DFT results

Crystal & System & Functional & Remark & Initial-state gallium 1s core-electron binding energy minus its mean value in the film without defects [eV] & Initial-state contribution to the Ga 1s binding energy shift, referenced to the same atom with no defect present [eV] \\
\hline
amorphous Ga-Zn oxide (Ga:Zn = 2:1) & Ga atom (bonded to 4 O; 3.61 Å from the defect) at interstitial H (charge +1; as a hydroxyl; nearest metals Ga at 2.3 Å, Zn at 2.6 Å, Zn at 2.6 Å, Ga at 3.0 Å and Zn at 3.3 Å) & r2SCAN & not checked against measurements; a learned potential made the glass; without the cell's charged background, about 0.2 eV higher per unit of positive charge; with the core hole its sign may differ & -0.08 & -0.07 \\
amorphous oxide with a metal composition of In:Ga:Zn = 1:4:1 & Ga atom (with a share of the trapped electrons; neighbours O at 1.84, 1.92 and 2.01 Å; nearest metal In at 2.61 Å; 2.63 Å from the defect) at interstitial H (charge -1; as a hydroxyl; nearest metals Ga at 2.5 Å, Ga at 2.6 Å, In at 2.8 Å, Ga at 2.8 Å and Ga at 3.6 Å) & r2SCAN & not checked against measurements; a learned potential made the glass; metals trap two of the electrons, and in HSE06 such forms are almost never as stable as charge +1; without the cell's charged background, about 0.2 eV higher per unit of positive charge; with the core hole its sign may differ & -0.07 & -0.04 \\
amorphous In-Ga oxide (In:Ga = 1:5) & Ga atom (bonded to 6 O; to 5 O without the defect; 3.58 Å from the defect) at interstitial H (charge -1; as a hydroxyl; nearest metals Ga at 2.3 Å, Ga at 2.5 Å, Ga at 2.6 Å, Ga at 2.7 Å and Ga at 2.7 Å) & r2SCAN & not checked against measurements; a learned potential made the glass; metals trap two of the electrons, and in HSE06 such forms are almost never as stable as charge +1; includes a lasting rearrangement of the glass; without the cell's charged background, about 0.2 eV higher per unit of positive charge; with the core hole its sign may differ & -0.02 & -0.14 \\
amorphous oxide with a metal composition of In:Ga:Zn = 1:2:1 & Ga atom (bonded to 4 O; 3.48 Å from the defect) at an O vacancy (charge 0; the missing O was bonded to 1 In and 2 Ga; nearest metals Ga at 1.4 Å, Ga at 1.5 Å, In at 3.3 Å, In at 3.4 Å and Ga at 3.5 Å) & r2SCAN & not checked against measurements; a learned potential made the glass; includes a lasting rearrangement of the glass; with the core hole its sign may differ & 0.13 & -0.12 \\
amorphous Ga-Zn oxide (Ga:Zn = 5:1) & Ga atom (bonded to 5 O; to 4 O without the defect; 3.80 Å from the defect) at an O vacancy with one H 2.0 Å away (charge -1; as H on metal; the missing O was bonded to 3 Ga; the metals nearest to the vacant site are Ga at 1.2 Å, Ga at 1.5 Å, Ga at 2.9 Å, Ga at 3.3 Å and Ga at 3.5 Å) & r2SCAN & not checked against measurements; a learned potential made the glass; metals trap two of the electrons; includes a lasting rearrangement of the glass; without the cell's charged background, about 0.2 eV higher per unit of positive charge; with the core hole its sign may differ & 0.21 & -0.19 \\
amorphous In-Ga oxide (In:Ga = 1:2) & Ga atom (bonded to 4 O; 3.67 Å from the defect) at an O vacancy (charge 0; the missing O was bonded to 1 In and 2 Ga; nearest metals In at 1.6 Å, Ga at 1.7 Å, Ga at 2.4 Å, Ga at 3.2 Å and Ga at 3.7 Å) & r2SCAN & not checked against measurements; a learned potential made the glass; with the core hole its sign may differ & 0.03 & 0.12 \\
amorphous Ga-Zn-O with Ga:Zn = 1:2 & Ga atom (neighbours O at 1.89, 1.96, 1.98 and 2.08 Å; H at 1.63 Å; nearest metal Ga at 2.96 Å; 1.63 Å from the defect) at an O vacancy with one H 3.9 Å away (charge -1; as H on metal; the missing O was bonded to 1 Ga and 3 Zn; the metals nearest to the vacant site are Zn at 1.5 Å, Zn at 1.6 Å, Zn at 1.8 Å, Zn at 2.0 Å and Zn at 3.3 Å) & r2SCAN & not checked against measurements; a learned potential made the glass; metals trap two of the electrons, and in HSE06 such forms are almost never as stable as charge +1; without the cell's charged background, about 0.2 eV higher per unit of positive charge; with the core hole its sign may differ & 0.23 & 0.09 \\
amorphous Ga-Zn-O with Ga:Zn = 1:1 & Ga atom (bonded to 4 O; 3.85 Å from the defect) (the higher in shift of 2 such) at an O vacancy (charge +2; the missing O was bonded to 1 Ga and 3 Zn; nearest metals Ga at 2.1 Å, Zn at 2.7 Å, Zn at 2.8 Å, Zn at 2.9 Å and Ga at 3.2 Å) & r2SCAN & not checked against measurements; a learned potential made the glass; includes a lasting rearrangement of the glass; without the cell's charged background, about 0.2 eV higher per unit of positive charge; with the core hole its sign may differ & 0.25 & 0.25 \\
amorphous Ga2O3 & Ga atom (with a share of the trapped electrons; neighbours O at 1.88, 1.92 and 1.93 Å; nearest metal Ga at 2.78 Å; 1.42 Å from the defect) at an O vacancy (charge 0; the missing O was bonded to 3 Ga; nearest metals Ga at 1.4 Å, Ga at 1.7 Å, Ga at 2.5 Å, Ga at 3.3 Å and Ga at 3.4 Å) & r2SCAN & not checked against measurements; a learned potential made the glass; with the core hole its sign may differ & 0.15 & 0.00 \\
amorphous oxide with a metal composition of In:Ga:Zn = 2:1:3 & Ga atom (bonded to 5 O; 3.26 Å from the defect) at two interstitial H from a split H2 (charge 0; as one H on metal and a hydroxyl; the metals nearest to either H are Zn at 1.7 Å, Zn at 1.8 Å, Zn at 2.2 Å, In at 2.6 Å and In at 2.8 Å) & r2SCAN & not checked against measurements; a learned potential made the glass; with the core hole its sign may differ & 0.08 & 0.00 \\
amorphous In-Ga-Zn oxide (In:Ga:Zn = 1:3:2) & Ga atom (bonded to 4 O; 3.22 Å from the defect) at interstitial H (charge +1; as a hydroxyl; nearest metals Zn at 2.3 Å, In at 2.6 Å, Ga at 2.8 Å, Zn at 2.9 Å and Ga at 2.9 Å) & r2SCAN & not checked against measurements; a learned potential made the glass; includes a lasting rearrangement of the glass; without the cell's charged background, about 0.2 eV higher per unit of positive charge; with the core hole its sign may differ & 0.04 & -0.07 \\
amorphous oxide with a metal composition of In:Ga:Zn = 2:3:1 & Ga atom (bonded to 4 O; to 5 O without the defect; 3.06 Å from the defect) at interstitial H (charge -1; as a hydroxyl; nearest metals Ga at 2.3 Å, Zn at 2.5 Å, In at 2.6 Å, Ga at 3.1 Å and In at 3.1 Å) & r2SCAN & not checked against measurements; a learned potential made the glass; metals trap two of the electrons, and in HSE06 such forms are almost never as stable as charge +1; includes a lasting rearrangement of the glass; without the cell's charged background, about 0.2 eV higher per unit of positive charge; with the core hole its sign may differ & -0.09 & -0.25 \\
amorphous InGaZnO4 of low density (5.53 g/cm³) & Ga atom (bonded to 4 O; 3.00 Å from the defect) at an O vacancy with one H 2.7 Å away (charge -1; as H on metal; the missing O was bonded to 2 In and 1 Zn; the metals nearest to the vacant site are Zn at 1.7 Å, In at 1.7 Å, In at 2.3 Å, Zn at 3.2 Å and In at 3.3 Å) & r2SCAN & not checked against measurements; a learned potential made the glass; metals trap two of the electrons, and in HSE06 such forms are almost never as stable as charge +1; without the cell's charged background, about 0.2 eV higher per unit of positive charge; with the core hole its sign may differ & -0.01 & -0.01 \\
amorphous In-Ga-O with In:Ga = 2:1 & Ga atom (bonded to 4 O; 3.45 Å from the defect) at an O vacancy holding one H (charge +1; as H on metal; the missing O was bonded to 2 In and 2 Ga; nearest metals Ga at 1.8 Å, Ga at 2.6 Å, In at 2.7 Å, Ga at 3.5 Å and Ga at 3.5 Å) & r2SCAN & not checked against measurements; a learned potential made the glass; includes a lasting rearrangement of the glass; without the cell's charged background, about 0.2 eV higher per unit of positive charge; with the core hole its sign may differ & -0.17 & -0.07 \\
amorphous oxide with a metal composition of In:Ga:Zn = 1:1:2 & Ga atom (bonded to 4 O; to 5 O without the defect; 3.18 Å from the defect) at interstitial H (charge -1; as H on metal; nearest metals Zn at 1.7 Å, Ga at 1.7 Å, Zn at 2.6 Å, Ga at 3.2 Å and In at 3.3 Å) & r2SCAN & not checked against measurements; a learned potential made the glass; usually not the lowest form at this charge; includes a lasting rearrangement of the glass; without the cell's charged background, about 0.2 eV higher per unit of positive charge; with the core hole its sign may differ & 0.09 & -0.18 \\
amorphous In-Ga-Zn oxide (In:Ga:Zn = 1:3:6) & Ga atom (bonded to 4 O; 3.07 Å from the defect) (the lower in shift of 2 such) at an O vacancy (charge +2; the missing O was bonded to 1 Ga and 2 Zn; nearest metals Zn at 2.3 Å, Zn at 2.4 Å, Zn at 2.9 Å, Ga at 3.0 Å and Ga at 3.1 Å) & r2SCAN & not checked against measurements; a learned potential made the glass; includes a lasting rearrangement of the glass; without the cell's charged background, about 0.2 eV higher per unit of positive charge; with the core hole its sign may differ & -0.43 & -0.01 \\
amorphous In-Ga-Zn oxide (In:Ga:Zn = 3:2:1) & Ga atom (bonded to 4 O; 3.77 Å from the defect) at an O vacancy holding one H (charge +1; as H on metal; the missing O was bonded to 1 In, 1 Ga and 1 Zn; nearest metals Ga at 1.8 Å, Zn at 1.9 Å, In at 2.3 Å, Ga at 3.2 Å and Ga at 3.5 Å) & r2SCAN & not checked against measurements; a learned potential made the glass; without the cell's charged background, about 0.2 eV higher per unit of positive charge; with the core hole its sign may differ & 0.29 & 0.12 \\